Simulation summary

clean C54-TiSi2(001), reaction MoCl5 → MoCl4* + Cl* at a full inhibitor layer of aniline (bound by aniline → C6H6N* + H*; 4.5 per nm²), in-plane cell area 1.57 nm², pressure of the gas 10 Pa | transition-state theory on optB88-vdW//r²SCAN+rVV10 (remark: not checked against measurements; from a constrained structure, not a true saddle; its electronic state is in doubt; other bonds change too; the adsorbed precursor is ionized, so this holds only at about one per cell; the inhibitors move aside, over an unknown barrier; the slab has a lower form; the top may be a constrained point on the way into the layer; with estimated vibrations) | lg(k/s⁻¹) for the reaction starting from the adsorbed state, 400 °C: -8.6
bare WC(0001), ending in W, MoO2Cl2 adsorbed on a full inhibitor layer of (dimethylamino)trimethylsilane (bound by SiMe3(NMe2) → SiC4H12N* + CH3*; 1.1 per nm²), 0.88 nm² cell, gas at 10 Pa | transition-state theory on rev-vdW-DF2//r²SCAN+rVV10 (remark: not checked against measurements; with estimated vibrations) | log10(equilibrium coverage) of the molecularly adsorbed species at 400 °C, as a fraction of sites and with reactions neglected: 0.0